Simulation summary

1. cubic Au(100) covered by tetragonal BaNb4O6(001): r2SCAN+rVV10 ideal work of separation (W_sep) 1.42 J m-2, minimum interfacial distance 3.56 Å, V_CPD -4.22 eV
2. cubic TiN(100) covered by cubic TiRe(100): r2SCAN+rVV10 ideal work of separation (W_sep) 5.99 J m-2, minimum interfacial distance 2.06 Å, V_CPD 1.65 eV
3. cubic LiH(100) covered by cubic NaBr(100): r2SCAN+rVV10 ideal work of separation (W_sep) 0.229 J m-2, minimum interfacial distance 2.48 Å, interface dipole (ID) 0.271 eV
4. Pm-3m LaAlO3(110) on Pm-3m CsPbF3(110): r2SCAN+rVV10 ideal work of separation (W_sep) 1.10 J m-2, minimum interfacial distance 1.84 Å, interface dipole (ID) 1.08 eV
5. tetragonal CuInTe2(001) covered by cubic CdTe(100), lattice match 2: r2SCAN+rVV10 ideal work of separation (W_sep) 1.54 J m-2, minimum interfacial distance 2.57 Å, interface dipole (ID) -0.00153 eV
6. R-3m PdCoO2(01-12) on R-3m CdCN2(11-20): r2SCAN+rVV10 (remark: this method failed a lab check: work of separation) ideal work of separation (W_sep) 0.942 J m-2
7. rhombohedral Al2O3(0001) covered by cubic GaAs(111)A, lattice match 2: r2SCAN+rVV10 ideal work of separation (W_sep) 0.974 J m-2, minimum interfacial distance 2.17 Å, interface dipole (ID) 1.35 eV
8. F-43m BN(100) on Pnna GeAsSe(001): r2SCAN+rVV10 ideal work of separation (W_sep) 0.370 J m-2, minimum interfacial distance 2.61 Å, interface dipole (ID) 0.900 eV
9. hexagonal MnSb(10-10) covered by hexagonal Zr(10-11): r2SCAN+rVV10 ideal work of separation (W_sep) 2.62 J m-2, minimum interfacial distance 2.80 Å, V_CPD -0.873 eV
10. orthorhombic Sb2S3(100) covered by orthorhombic Sb2Se3(100): r2SCAN+rVV10 ideal work of separation (W_sep) 0.427 J m-2, minimum interfacial distance 3.38 Å, interface dipole (ID) -0.0783 eV
11. Fm-3m Ag(100) on I4/mmm SnF4(001), fit 2: r2SCAN+rVV10 (remark: this method failed a lab check: work of separation) ideal work of separation (W_sep) 0.548 J m-2
12. Fm-3m Li2O(111) on Pnma Ca3SiO(110): r2SCAN+rVV10 ideal work of separation (W_sep) 0.550 J m-2, minimum interfacial distance 2.43 Å, interface dipole (ID) -1.28 eV
13. Fe(110)/NbC(001) (rock salt structure): r2SCAN+rVV10 separation work 3.37 J m-2, work of adhesion (limited to the metal's work of cohesion) 3.37 J m-2, contact angle (CA) 79.2 °, interlayer distance at the interface 1.41 Å
14. F-43m GaN(110) on F-43m BN(110): r2SCAN+rVV10 ideal work of separation (W_sep) 1.08 J m-2, minimum interfacial distance 1.45 Å, interface dipole (ID) -1.95 eV
15. rhombohedral La4Ti3O12(10-14) covered by tetragonal WO3(001): r2SCAN+rVV10 ideal work of separation (W_sep) 1.61 J m-2, minimum interfacial distance 1.94 Å, interface dipole (ID) 1.82 eV
16. cubic SiGe(110) covered by tetragonal BaO2(001): r2SCAN+rVV10 ideal work of separation (W_sep) 1.22 J m-2, minimum interfacial distance 1.57 Å, interface dipole (ID) -0.249 eV
17. cubic Ge(111) covered by orthorhombic W2C(101): r2SCAN+rVV10 (remark: this method failed a lab check: work of separation) ideal work of separation (W_sep) 3.02 J m-2
18. cubic Li2Se(111) covered by hexagonal Y5Si3(0001): r2SCAN+rVV10 (remark: this method failed a lab check: work of separation) ideal work of separation (W_sep) 0.880 J m-2
19. I4/mmm In(110) on Cmc21 Sr2Nb2O7(010): r2SCAN+rVV10 (remark: this method failed a lab check: work of separation) ideal work of separation (W_sep) 0.443 J m-2
20. rhombohedral GeTe(11-20) covered by tetragonal LaOBr(001), lattice match 2: r2SCAN+rVV10 ideal work of separation (W_sep) 0.200 J m-2, minimum interfacial distance 3.50 Å, interface dipole (ID) -0.177 eV
21. cubic SrS(100) covered by cubic VH2(111): r2SCAN+rVV10 (remark: this method failed a lab check: work of separation) ideal work of separation (W_sep) 0.485 J m-2
22. W(110)/HfC(001) (rock salt structure): r2SCAN+rVV10 separation work 3.62 J m-2, work of adhesion (limited to the metal's work of cohesion) 3.62 J m-2, contact angle (CA) 94.3 °, interlayer distance at the interface 1.62 Å
23. orthorhombic GeAsSe(001) covered by cubic BaSe(100): r2SCAN+rVV10 ideal work of separation (W_sep) 0.341 J m-2, minimum interfacial distance 3.40 Å, interface dipole (ID) -0.387 eV
24. Fm-3m NbN(100) on Fm-3m VN(100): r2SCAN+rVV10 ideal work of separation (W_sep) 1.85 J m-2, minimum interfacial distance 2.11 Å, V_CPD -0.800 eV